First-principles data

the reaction NH3* → NH2* + H* on Al-terminated Al3Ta(110) by harmonic transition-state theory on r2SCAN+rVV10//rev-vdW-DF2 (remark: the same calculation in rev-vdW-DF2 missed its lab check on barriers) => base-10 logarithm of the forward reaction rate constant in s⁻¹ at 200 °C 0.9, base-10 logarithm of the forward reaction rate constant in s⁻¹ at 300 °C 2.9, base-10 logarithm of the forward reaction rate constant in s⁻¹ at 400 °C 4.3, base-10 logarithm of the reactive sticking coefficient at 300 °C -4.4